DFT results

DFT (PBEsol) predicts that La2CuO4 (Cmce) has a DOS within ~0.4 eV of EF of 0.157 states/eV per atom. optB88-vdW gives ordered Si1.5Sn0.5C (P3m1, No. 156) (at 12 GPa) a DOS within ~0.4 eV of EF of 0.129 states/eV per atom. DFT (PBEsol) predicts that MnHgTe2 (R-3m, No. 166) (spins up-up-down-down) has a DOS within ~0.4 eV of EF of 0.598 states/eV per atom and a highest spin moment of any atom of 2.965 μ_B. HSEsol gives Hf2NbVN4 (Cm, No. 8) a DOS within ~0.4 eV of EF of 0.176 states/eV per atom. DFT (PBEsol) predicts that ordered Sc3Sn0.5Ge0.5O2 (C2/m, No. 12) has a DOS within ~0.4 eV of EF of 0.465 states/eV per atom. AM05 predicts that TaHf7N4 (P3m1, No. 156) (+1.6% biaxial strain in the (0001) plane) has a DOS within ~0.4 eV of EF of 0.595 states/eV per atom. LAK gives Nb4GaS8 (F-43m) a DOS within ~0.4 eV of EF of 0.506 states/eV per atom. mBEEF gives BaSrIrO4 (Cmmm, No. 65) (remark: doubtful: the cells may be in different spin or electronic states, so their differences needn't come from the stated change) a DOS within ~0.4 eV of EF of 0.452 states/eV per atom. r2SCAN meta-GGA gives Mn4CoIr7 (C2, No. 5) (remark: not the ground state) a DOS within ~0.4 eV of EF of 0.970 states/eV per atom, a near-EF spin polarization of -3.21 % and a highest spin moment of any atom of 3.123 μ_B. r2SCAN-L predicts that NiAuCuIn (P42/mmc, No. 131) has a DOS within ~0.4 eV of EF of 0.423 states/eV per atom. DFT (PBEsol) gives Co10CuPd (Cm) a DOS within ~0.4 eV of EF of 0.965 states/eV per atom, a near-EF spin polarization of -54.82 % and a highest spin moment of any atom of 1.643 μ_B. rev-vdW-DF2 gives ordered Hf0.5Ti1.5Pb (P-3m1, No. 164) (on the lattice of HfTi3Sn2) (remark: doubtful: the average over energy may be far from the value at the Fermi level itself, and can even change the other way) a DOS within ~0.4 eV of EF of 0.959 states/eV per atom. PBEsol+SOC gives Mo5CrN6 (C2/m) a DOS within ~0.4 eV of EF of 0.574 states/eV per atom, a highest spin moment of any atom of 2.614 μ_B and a maximum absolute site-resolved orbital moment m_orb of 0.029 μ_B. r2SCAN+rVV10 predicts that In4Pd6SnPb (C2/m, No. 12) has a DOS within ~0.4 eV of EF of 0.290 states/eV per atom. DFT (PBEsol) predicts that NbSn2 (Fddd, No. 70) (+1.6% biaxial strain in the (001) plane) has a DOS within ~0.4 eV of EF of 0.535 states/eV per atom, an E(ε) − E(0) of 7.002 meV per atom and an average in-plane normal stress (+ tensile, − compressive) of 3.221 GPa. DFT (PBEsol) gives Ni7PtSn8 (P-3m1, No. 164) a DOS within ~0.4 eV of EF of 0.458 states/eV per atom. SOGGA gives MgNi2Ga (Pm-3m, No. 221) a DOS within ~0.4 eV of EF of 0.541 states/eV per atom. DFT (PBEsol) gives Y6As2SbBi3 (C2/m) a DOS within ~0.4 eV of EF of 0.188 states/eV per atom. N12 gives NiPtIr12 (P-1, No. 2) (on the lattice of NiPtCu12) a DOS within ~0.4 eV of EF of 0.820 states/eV per atom. DFT (PBEsol) gives In2Ga2ZnCuO8 (Pm, No. 6) (-2% uniaxial strain along [010]) a DOS within ~0.4 eV of EF of 0.176 states/eV per atom, a near-EF spin polarization of -78.38 %, a highest spin moment of any atom of 0.610 μ_B, an E(ε) − E(0) of 1.928 meV per atom and a uniaxial stress (tension positive) of -2.515 GPa. rMS-RPBEl gives NbWIr6 (P-3m1) a DOS within ~0.4 eV of EF of 0.457 states/eV per atom. r2SCAN meta-GGA gives MnAl2 (P4/mmm, No. 123) a DOS within ~0.4 eV of EF of 0.481 states/eV per atom, a near-EF spin polarization of -32.91 % and a highest spin moment of any atom of 2.278 μ_B. revTPSS predicts that Cu6SiO8 (Fm-3m, No. 225) (at 6 GPa) has a DOS within ~0.4 eV of EF of 0.413 states/eV per atom. HISS gives Sn4SSe6Te (P3m1) a DOS within ~0.4 eV of EF of 0.095 states/eV per atom. r2SCAN meta-GGA predicts that Co3Ga2SnGe (C2/c) (no spin) has a DOS within ~0.4 eV of EF of 0.579 states/eV per atom and an energy relative to the ferromagnetically initialized state of 67.79 meV per Co atom. r2SCAN+D3(BJ) gives CdSn3Zn2O6 (Cmm2, No. 35) a DOS within ~0.4 eV of EF of 0.112 states/eV per atom. rVV10 predicts that WReS2Te2 (Cm) (at 6 GPa) has a DOS within ~0.4 eV of EF of 0.239 states/eV per atom. HSE06 hybrid DFT predicts that Pt2Al (Pnma, No. 62) (+2.4% biaxial strain in the (010) plane) has a DOS within ~0.4 eV of EF of 0.265 states/eV per atom. r2SCAN meta-GGA gives ZrSc5Ru8In2 (P2/m, No. 10) a DOS within ~0.4 eV of EF of 0.742 states/eV per atom, a GH of 72.79 GPa, a modulus of elasticity (Hill average) of 190.3 GPa, a Poisson's ratio (Hill) of 0.307, an isotropic aggregate VP of 5.531 km/s and a polycrystalline transverse sound velocity of 2.916 km/s. optB86b-vdW predicts that PuRu2Si2 (Fmmm) (+1.2% biaxial strain in the (001) plane) (remark: not the ground state) has a DOS within ~0.4 eV of EF of 1.658 states/eV per atom and a highest spin moment of any atom of 4.878 μ_B. optB88-vdW predicts that ordered Sn1.25Si0.75Pb (P3m1, No. 156) (at 1 GPa) has a DOS within ~0.4 eV of EF of 0.221 states/eV per atom. HSE06 hybrid DFT predicts that TaMo15 (Pm-3m) has a DOS within ~0.4 eV of EF of 0.448 states/eV per atom.